Computed values

mBEEF run on L10 AuCu in P4/mmm finished: density of states within about 0.2 eV of the Fermi level = 0.261 states/eV per atom, mean Fermi velocity = 10.01 10⁵ m/s
DFT-r2SCAN run on Cu3MoTi4 in P4/mmm finished: lattice constant a = 3.134 Å, lattice constant c = 12.07 Å, density = 6.698 g/cm³, mean distance to the nearest neighbour = 2.674 Å
DFT-PBEsol run on CdCu2SiTe4 in Ama2 (remark: doubtful: the gap is so narrow that the bands may be inverted) finished: hole mass (harmonic mean over directions) = 0.095 m_e
DFT-PBEsol run on GaMgZn2 in Pmma, +2% strain along the [001] axis, no transverse cell relaxation finished: density of states within about 0.2 eV of the Fermi level = 0.319 states/eV per atom, energy relative to the unstrained cell = 2.206 meV/atom, uniaxial stress, positive in tension = 2.131 GPa
DFT-PBEsol run on CSi7 in Pm, +3% (100) biaxial strain, out-of-plane dimension fixed finished: density of states within about 0.2 eV of the Fermi level = 0.088 states/eV per atom, energy relative to the unstrained cell = 23.49 meV/atom, mean in-plane stress, positive in tension = 6.872 GPa
DFT-PBEsol run on Ni5Pt4 in C2/m, FM state finished: energy of formation = -0.1 eV per atom
evGW0+BSE run on F6Ge2Mn in P-1 finished: binding energy of the lowest direct exciton = 1.453 eV, energy of the lowest bright exciton = 5.283 eV, refractive index at 589 nm with excitons = 1.597
DFT-PBEsol run on Ga2Hf6Ni in P-62m, -1.5% [0001] uniaxial strain finished: density of states within about 0.2 eV of the Fermi level = 1.008 states/eV per atom, uniaxial stress, positive in tension = -2.562 GPa
DFT (LDA) run on cubic B12Sc finished: density of states within about 0.4 eV of the Fermi level = 0.079 states/eV per atom
PBEsol+DMFT run on Cu7Fe in I4/mmm, with the lattice vectors of FePd7 finished: largest lasting moment of a d shell in the paramagnet = 2.723 μB, largest instantaneous moment of a d shell = 2.828 μB
PBEsol+D3 run on ordered Ba0.25Sr0.25Ca0.5Se2 in P422 (remark: doubtful: it includes the strain energy of another functional's geometry) finished: energy of formation = -1.4 eV per atom
DFT-PBEsol run on Br6KRe in R-3 finished: volume = 32 Å³ per atom
DFT-PBEsol run on TiMoCN in P4/mmm (remark: without LO-TO splitting) finished: top optical phonon = 580 cm⁻¹
MS-B86bl run on As2In3Sb in P-3m1, -1.2% [0001] uniaxial strain finished: volume = 25 Å³ per atom
PET-OMAD-S (machine-learned potential) run on As3B5GaN3 in Cm finished: bulk modulus = 95 GPa
DFT (LDA) run on Fe2MgMnN in P4/mmm, +2% (001) biaxial strain finished: volume = 11 Å³ per atom